Calculated properties

formula; space group; theory; result
tetragonal LaAu4Zn9; I4/mcm; DFT-r2SCAN; "mean Bader charge on lanthanum atoms 1.69 e; mean Bader charge on gold atoms -0.98 e; mean Bader charge on zinc atoms 0.25 e"
Sr2MgSbAs; Cmc21; r2SCAN+rVV10; "mean Bader charge on strontium atoms 1.41 e; mean Bader charge on magnesium atoms 1.53 e; mean Bader charge on antimony atoms -2.14 e; mean Bader charge on arsenic atoms -2.20 e"
LiCaGdS3; C2/m; DFT-r2SCAN; "mean Bader charge on lithium atoms 0.89 e; mean Bader charge on calcium atoms 1.55 e; mean Bader charge on gadolinium atoms 1.91 e; mean Bader charge on sulfur atoms -1.45 e"
tetragonal ZrNbC2; P4/mmm; DFT-r2SCAN; "mean Bader charge on zirconium atoms 1.99 e; mean Bader charge on niobium atoms 1.84 e; mean Bader charge on carbon atoms -1.91 e"